When TaHfTh₂Sb₂ [#71] is calculated with r2SCAN, the enthalpy of formation is -0.58 eV per atom.

We ran r²SCAN+rVV10 on InAg₃GeO₅ [#2] and found that its enthalpy of formation is -1.11 eV per atom.

We ran r2SCAN on GaFe₂CrTi₂ [#12] and found that its enthalpy of formation is -0.16 eV per atom.

When cobalt disulfide (CoS₂) [#58] is calculated with r²SCAN+rVV10, the enthalpy of formation is -0.50 eV per atom. Measurements on CoS2 (cattierite, Pa-3) find a formation enthalpy of -140.2 kJ/mol (298 K).